Calculated properties

r2SCAN+rVV10 predicts that TiO2 [P21/c] (on the lattice of HfO2) has a CBM effective mass of 1.26 mₑ. Experiment gives unstrained TiO2 (anatase, I41/amd) an electron mass of 1 m_e (single crystal). r²SCAN gives β-Y2Si2O7 (remark: doubtful: the differences between the cells may be largely numerical noise or rounding) a CBM effective mass of 0.52 mₑ. GGA-PBEsol predicts that Ge3Si3N8 [Pm, monoclinic] (under biaxial strain of +0.8% in the (010) plane) has a CBM effective mass of 0.36 mₑ. r²SCAN predicts that Zr3Si3N8 [Pm, monoclinic] (remark: doubtful) has a CBM effective mass of 1.07 mₑ. PBE+SOC gives a two-dimensional (2D) nanosheet of CaHI a CBM effective mass of 0.46 mₑ. GGA-PBEsol gives Pb2AlTaO6 [P4/mmm, tetragonal] (sheared by +3% between the [001] and [110] axes) (remark: doubtful: the differences between the cells may be largely numerical noise or rounding) a CBM effective mass of 0.41 mₑ. WC predicts that GeZr2TiO8 [I-4, tetragonal] has a CBM effective mass of 2.20 mₑ. LDA predicts that Cd2MnSeTe2 [Imm2, orthorhombic] (remark: doubtful: the gap is so narrow that the bands may be inverted) has a CBM effective mass of 0.04 mₑ.